DFT results

Pb4CdS5 (Immm, no. 71) by r2SCAN => mean atomic volume 25 Å3/atom
Cs3IrF6 (C2/m, no. 12), neutral interstitial fluorine, 30-atom supercell, elemental reference states by HSE06 (remark: doubtful: it includes the strain energy of another functional's geometry) => formation energy -1.7 eV
Hf6VC7 (C2/m, no. 12), neutral carbon-site vacancy (site 2 of 4), 42-atom supercell by PBEsol+DMFT => maximum long-time d-shell magnetic moment in the paramagnetic phase 0.164 μB, maximum short-time (τ = 0) d-shell moment 1.745 μB
ScNbGe, (001) film, about 7 Å thick, orientation given in the ordered crystal's axes, with antimony in place of the outermost scandium by PBEsol => nearest-neighbor distance averaged over all atoms 2.753 Å, vertical height h between the lowest and highest atoms 4.766 Å, nearest-neighbour distance from a substitution site to the rest of the slab 2.760 Å
MnFe5 (P6/mmm, no. 191) by MGGAC => calculated E_gap 0.0 eV
Mn21Au2C6 (R3m, no. 160), long dopant–dopant distance by PBEsol+DMFT => maximum long-time d-shell magnetic moment in the paramagnetic phase 0.947 μB, maximum short-time (τ = 0) d-shell moment 2.343 μB
YCoSi (P4/nmm), (100) surface, 5.9 Å film by LDA => vacuum work function 3.6 eV
NbRh (P21/m, no. 11), (010) surface plane, 9.1 Å slab by optPBE-vdW => electronic density of states near the Fermi level (within about 0.2 eV) 1.105 states/eV per atom